DFT results

Within DFT-r2SCAN, NaHf2Al3C3Sb2 [P6_3/mmc, no. 194] is found to have a mean surface energy of the equilibrium shape of 0.75 J/m², a share of the equilibrium shape on its main form of face of 50 %, a flatness of the equilibrium shape of 1.99, an elongation of the equilibrium shape of 1 and a formation energy of a 5 nm particle of -0.273 eV per atom.

the Cd4SeS3(120) surface [Pmn2_1, no. 31] was studied in r2SCAN+rVV10, where its surface energy equals 0.51 J/m2.